DFT results

compound & space group & case & functional & remark & result \\
\hline
CaHgF$_{4}$ & P4/mmm & - & HSE06 hybrid DFT & - & calculated direct band gap 4.49 eV \\
Sc$_{4}$Se$_{2}$S$_{3}$ & C2/m & (001) face & r2SCAN meta-GGA & - & surface energy per unit area 0.48 J m-2 \\
In7Te10 & R32 & interstitial Cl & r²SCAN+rVV10, against HSE06's band edges & - & donor level below the CBM 0.81 eV; acceptor level above the VBM 0.91 eV; depth ΔE of the deepest defect level from the closer of E$_{c}$ and E$_{v}$ 0.81 eV \\
MoBe$_{8}$Ge$_{4}$Si$_{3}$P$_{16}$ & I$\bar{4}$ & - & r2SCAN meta-GGA & - & mass density 3.11 g cm⁻³; energy above the lowest-energy combination of other phases 71 meV atom⁻¹; crystal binding energy relative to isolated atoms 4.08 eV/atom \\
strontium yttrium tantalate & I4/m & - & an optimally tuned hybrid (PBE-based, with a spin-orbit correction) & - & calculated band gap indirectness (E$_{dir}$ − E$_{g}$) from the optimally tuned hybrid 0.03 eV \\
Ca$_{3}$Ni$_{4}$Cr(SO$_{4}$)$_{8}$ & P$\bar{1}$ & - & r²SCAN+U & - & mass density 3.40 g cm⁻³; energy above the lowest-energy combination of other phases 37 meV atom⁻¹ \\
Pr$_{2}$PtZn & P2$_{1}$/m & - & r2SCAN meta-GGA & - & mass density 8.86 g cm⁻³; energy above the lowest-energy combination of other phases 1 meV atom⁻¹; DOS at the Fermi level 0.74 per eV per atom \\
Mg$_{15}$MoSi$_{16}$O$_{48}$ & Cm & (11$\bar{1}$) face & r2SCAN meta-GGA & may be polar & surface energy per unit area 0.99 J m-2 \\
LiCaBi & Pnma & - & QSGW with the vertex & - & fundamental gap from vertex-corrected quasiparticle self-consistent GW 1.42 eV; lowest direct QP bandgap (QSGW incl. vertex correction) 1.42 eV \\
Cu3VSe4 & I-42m & - & r2SCAN meta-GGA & - & mean atomic volume 20.7 A^3/atom \\
PbSe$_{3}$ & P2$_{1}$/m & - & optB86b-vdW & - & mean atomic volume 29.2 A^3/atom \\
wolframite-type manganese tungsten oxide & - & neutral W-site vacancy & r2SCAN meta-GGA & - & change in total cell magnetization due to one vacancy 0.00 μB \\